First-principles data

W_2/F:Si(100)-(2×1), each dimer atom singly F-capped, lowest-energy structure found, surface reactions included
functional: HSE06+D3(BJ)//r²SCAN+rVV10
remark: the same calculation in r2SCAN+rVV10 missed its lab check; an atom lies within the surface; it reacts with the surface, and a lower structure may well be missing
binding energy per atom relative to isolated adatoms (positive = bound): 0.89 eV
cluster binding energy per atom with respect to atoms in vacuum (> 0 if bound): 5.31 eV